low-density amorphous structure of InGaZnO$_{4}$ at 5.24 grams per cubic centimetre, O atom (neighbours Ga at 1.80 Å (which has 3 O), Zn at 1.90 Å (4 O), In at 2.12 Å (5 O); 2.81 Å from the defect) at an O vacancy holding one H (charge +1; as H on metal; the missing O was bonded to 2 Ga and 1 Zn; nearest metals Ga at 1.8 Å, Ga at 1.9 Å, Zn at 2.6 Å, Zn at 3.0 Å and Zn at 3.2 Å); r²SCAN (remark: not checked against measurements; a learned potential made the glass; without the cell's charged background, about 0.2 eV higher per unit of positive charge; with the core hole its sign may differ); O 1s binding energy shift in the initial-state approximation, relative to the O mean in the pristine film 0.00 eV; O 1s BE shift (initial state only, same atom, defective minus pristine) 0.42 eV
amorphous In-Ga-Zn oxide (In:Ga:Zn = 10:1:1), O atom (bonded to 4 In; 3.06 Å from the defect) at interstitial H (charge -1; as a hydroxyl; nearest metals Ga at 2.4 Å, In at 2.8 Å, In at 3.0 Å, In at 3.1 Å and In at 3.1 Å); r²SCAN (remark: not checked against measurements; a learned potential made the glass; metals trap two of the electrons, and in HSE06 such forms are almost never as stable as charge +1; includes a lasting rearrangement of the glass; without the cell's charged background, about 0.2 eV higher per unit of positive charge; with the core hole its sign may differ); O 1s binding energy shift in the initial-state approximation, relative to the O mean in the pristine film 0.15 eV; O 1s BE shift (initial state only, same atom, defective minus pristine) 0.01 eV